Simulation summary

| Compound | Symmetry | Case | Method | Surface energy per unit area [J/m2] |
|---|---|---|---|---|
| Hg₈Cd₃WTe₁₂ | P1 | (110)-oriented surface | r2SCAN+rVV10 | 0.25 |